Calculated properties

When the (10-10) surface plane of Y3Ag2Al in P-3m1 (8.7 Å thick) is calculated with PBEsol, the vacuum work function is 3.10 eV. We ran BEEF-vdW on YGaCl4 in C2/m and found that its average volume per atom is 31.8 Å^3/atom. We ran r2SCAN on the (100) surface plane of Ti2In5 in P4/mbm (9.9 Å thick) and found that its surface energy per unit area is 1.19 J/m^2. We ran HSEsol on the (010) surface of In3Al2N3P2 in Cm (3.6 Å film) and found that its calculated energy gap is 2.74 eV. When neutral hydrogen at an interstitial site (H_{i}) in Ta3Mo5 in Im-3m (32-atom supercell) is calculated with rev-vdW-DF2, the mean density of states in a window of roughly ±0.4 eV centred on E_F is 0.563 states/eV per atom. We ran HSE06 on a neutral iridium vacancy (VIr) (next to 12 Ir) in Ir7Rh in Fm-3m (Rh-rich case, periodic cell with 32 atoms) (remark: doubtful: it includes the strain energy of another functional's geometry) and found that its formation enthalpy is 2.28 eV. When a cobalt substitutional on chromium (CoCr) in CrGaAl2 in I4/mmm (1/8 substitution) is calculated with r²SCAN+rVV10, the mean density of states in a window of roughly ±0.4 eV centred on E_F is 0.269 states/eV per atom, the spin polarization near E_F is 5.10 %, the net spin magnetic moment per cell is 1.165 μ_B and the maximum spin magnetic moment on a single atom is 2.940 μ_B. We ran rVV10 on a gallium substitutional on tungsten (Ga_{W}) (site 1 of 3) in W3VS7Te in P3m1 (1/12 substitution) and found that its lattice parameter along the a axis is 3.283 Å, its c is 25.08 Å, its avg. dopant–NN distance (6 neighbors) is 2.482 Å and its volumetric strain based on volume per atom is 0.862 %. When ordered CoGe1.5Sn0.5 in Aem2 is calculated with PET-OMat-S (machine-learned potential), the K_0 is 114 GPa. We ran r²SCAN+D3(BJ) on a 2D form of RhTeCl in C2/m (thickness 1 layer) and found that its hole effective mass (harmonic mean over directions) is 4.915 m₀. When ScPt5As in P4/mmm is calculated with vdW-DF3-opt1, the average volume per atom is 16.2 Å^3/atom. When Ti3VC2Sb2 in P3m1 is calculated with PET-OMAD-S (machine-learned potential), the heat of formation is -0.70 eV per atom. We ran PBEsol on the (110) surface plane of NbRhSb in F-43m (8.7 Å thick) and found that its surface energy per unit area is 1.18 J/m^2. When a neutral magnesium vacancy (VMg) in Mg2Cr3GaS8 in R-3m (28-atom simulation cell, with respect to the elemental phases) is calculated with r2SCAN (remark: not the ground state), the formation enthalpy is 4.90 eV. When the (10-10) surface plane of Sc2MnRh3 in P-3m1 (11.5 Å thick) is calculated with r2SCAN, the mean density of states in a window of roughly ±0.2 eV centred on E_F is 0.420 states/eV per atom, the spin polarization near E_F is -17.70 % and the maximum spin magnetic moment on a single atom is 4.140 μ_B. We ran PBEsol on an indium substitutional on tin (InSn) in La3Y2Sn3 in P63/mcm (1/12 substitution) and found that its mean density of states in a window of roughly ±0.4 eV centred on E_F is 1.044 states/eV per atom. We ran r²SCAN+SOC on the (110) surface plane of Hf2RhAu3 in P4mm (9.8 Å thick) and found that its calculated energy gap is 0.00 eV. We ran r2SCAN on a (110) slab of IrCo2Al (thickness ≈ 7 Å) (remark: doubtful: the cell isn't fully relaxed) and found that its magnetization M is 1.02 μB/atom. When AlB2-type VB2 in P6/mmm is calculated with HSE03, the mean density of states in a window of roughly ±0.4 eV centred on E_F is 0.302 states/eV per atom. We ran r²SCAN+SOC on the (010) surface plane of La3As2S in Immm (9.0 Å thick) and found that its surface energy per unit area is 0.66 J/m^2. We ran HSE03 on a (10-10) slab of CoPt (thickness ≈ 9 Å) and found that its mean density of states in a window of roughly ±0.2 eV centred on E_F is 0.412 states/eV per atom, its spin polarization near E_F is -22.93 % and its maximum spin magnetic moment on a single atom is 2.256 μ_B. When a neutral selenium vacancy (VSe) (next to 4 Hg) in Hg3Zn3S4Se2 in Cm (36-atom simulation cell, with respect to the elemental phases) is calculated with r2SCAN (remark: doubtful: it includes the strain energy of another functional's geometry), the formation enthalpy is 0.63 eV. We ran r2SCAN on Sb3AsSe8 in Cm (remark: doubtful: it includes the strain energy of another functional's geometry) and found that its heat of formation is -0.19 eV per atom. We ran HSE06 on the (100) surface plane of Ca2CuO2Cl2 in I4/mmm (7.6 Å thick) and found that its vacuum work function is 5.33 eV.